Calculated properties

PBE0-D3(BJ)//ωB97X-D3(BJ) run on the gas-phase ion-pair formation e⁻ + Ag(O2CH) → Ag⁺ + O2CH⁻ + e⁻ (remark: not checked against measurements) finished: thermodynamic threshold energy at 0 K = 7.17 eV
B2GP-PLYP-D3(BJ)//ωB97X-D3(BJ) run on gas-phase dissociative electron attachment e⁻ + Te(NMe2) → Te⁻ + NMe2 (remark: not checked against measurements) finished: thermodynamic threshold energy at 0 K = 0.07 eV
r2SCAN-D4//ωB97X-D3(BJ) run on gas-phase dissociative electron attachment e⁻ + CF3C≡CH → CF3 + C2H⁻, parent molecule: 3,3,3-trifluoropropyne (remark: not checked against measurements) finished: thermodynamic threshold energy at 0 K = 2.23 eV
r2SCAN-D4//ωB97X-D3(BJ) run on reaction InH(OH)₂(g) + e⁻ → InH(OH)⁺(g) + OH⁻(g) + e⁻ (remark: not checked against measurements) finished: thermodynamic threshold energy at 0 K = 9.19 eV
r2SCAN-D4//ωB97X-D3(BJ) run on electron-induced dipolar dissociation of gaseous ReI₂ into I⁻ and ReI⁺ (remark: not checked against measurements) finished: thermodynamic threshold energy at 0 K = 7.92 eV
B2GP-PLYP-D3(BJ)//ωB97X-D3(BJ) run on SiFBr₂ + I⁻ channel of DEA to gaseous SiFBr₂I (remark: not checked against measurements) finished: thermodynamic threshold energy at 0 K = 0.17 eV
ωB97M-V//ωB97X-D3(BJ) run on the gas-phase dissociative ionization e⁻ + Mg(O2CH)2 → Mg(O2CH) + O2CH⁺ (rearranged) + 2 e⁻ (remark: not checked against measurements) finished: thermodynamic threshold energy at 0 K = 13.17 eV
B2GP-PLYP-D3(BJ)//ωB97X-D3(BJ) run on the gas-phase dissociative ionization e⁻ + Se(NH2)(OiPr) → Se(OiPr)⁺ + NH2 + 2 e⁻ (remark: not checked against measurements) finished: thermodynamic threshold energy at 0 K = 10.79 eV
ωB97M-V//ωB97X-D3(BJ) run on electron-induced dipolar dissociation of gaseous InFI₂ into F⁻ and InI₂⁺ (remark: not checked against measurements) finished: thermodynamic threshold energy at 0 K = 8.52 eV
r2SCAN-D4//ωB97X-D3(BJ) run on the gas-phase dissociative ionization e⁻ + LiI → Li + I⁺ + 2 e⁻ (remark: not checked against measurements) finished: thermodynamic threshold energy at 0 K = 13.85 eV
ωB97M-V//ωB97X-D3(BJ) run on dissociative ionization of gaseous GeFBr₂ into GeBr₂ + F⁺ + 2 e⁻ by electron impact (remark: not checked against measurements) finished: thermodynamic threshold energy at 0 K = 20.66 eV
r2SCAN-D4//ωB97X-D3(BJ) run on gas-phase dissociative ionization e⁻ + Si(NHMe) → Si⁺ + NHMe + 2 e⁻ (remark: not checked against measurements) finished: thermodynamic threshold energy at 0 K = 12.34 eV
PBE0-D3(BJ)//ωB97X-D3(BJ) run on gas-phase dissociative ionization e⁻ + SiF2(OiPr) → SiF2 + OiPr⁺ (rearranged) + 2 e⁻ (remark: not checked against measurements) finished: thermodynamic threshold energy at 0 K = 8.58 eV
ωB97M-V//ωB97X-D3(BJ) run on the gas-phase dissociative electron attachment e⁻ + Co(NMe2)2 → Co(NMe2) + NMe2⁻ (remark: not checked against measurements; a ground state's spin is unsure; spin-contaminated) finished: thermodynamic threshold energy at 0 K = 2.39 eV
B2GP-PLYP-D3(BJ)//ωB97X-D3(BJ) run on gas-phase dissociative ionization e⁻ + BCl(OMe) → BCl⁺ + OCH3 + 2 e⁻ (remark: not checked against measurements) finished: thermodynamic threshold energy at 0 K = 13.99 eV
ωB97M-V//ωB97X-D3(BJ) run on gas-phase dissociative electron attachment e⁻ + SnCl3(OSiMe3) → SnCl2(OSiMe3) + Cl⁻ (remark: not checked against measurements) finished: thermodynamic threshold energy at 0 K = 0.05 eV
PBE0-D3(BJ)//ωB97X-D3(BJ) run on the gas-phase dissociative electron attachment e⁻ + Mo(NtBu)2(NMe2) → Mo(NtBu)(NMe2) + NtBu⁻ (remark: not checked against measurements) finished: thermodynamic threshold energy at 0 K = 4.43 eV
CCSD(T)//ωB97X-D3(BJ) run on gas-phase dissociative electron attachment e⁻ + FeCp → Fe + Cp⁻ (remark: not checked against measurements; a ground state's spin is unsure) finished: thermodynamic threshold energy at 0 K = 0.91 eV
PBE0-D3(BJ)//ωB97X-D3(BJ) run on electron-induced dipolar dissociation of gaseous HfF₄(OH₂) into F⁻ and HfF₃(OH₂)⁺ (remark: not checked against measurements) finished: thermodynamic threshold energy at 0 K = 9.75 eV
PBE0-D3(BJ)//ωB97X-D3(BJ) run on gas-phase ion-pair formation e⁻ + Te(SiMe3)F → Te(SiMe3)⁺ + F⁻ + e⁻ (remark: not checked against measurements) finished: thermodynamic threshold energy at 0 K = 7.98 eV
PBE0-D3(BJ)//ωB97X-D3(BJ) run on electron-induced dipolar dissociation of gaseous SbHF into H⁻ and SbF⁺ (remark: not checked against measurements) finished: thermodynamic threshold energy at 0 K = 10.58 eV
PBE0-D3(BJ)//ωB97X-D3(BJ) run on SiHFI + H⁻ channel of DEA to gaseous SiH₂FI (remark: not checked against measurements) finished: thermodynamic threshold energy at 0 K = 3.08 eV
B2GP-PLYP-D3(BJ)//ωB97X-D3(BJ) run on dissociative ionization of gaseous VOF into VF + O⁺ + 2 e⁻ by electron impact (remark: not checked against measurements) finished: thermodynamic threshold energy at 0 K = 20.28 eV
r2SCAN-D4//ωB97X-D3(BJ) run on gas-phase dissociative ionization e⁻ + ScCl2(OiPr) → ScCl(OiPr) + Cl⁺ + 2 e⁻ (remark: not checked against measurements) finished: thermodynamic threshold energy at 0 K = 18.33 eV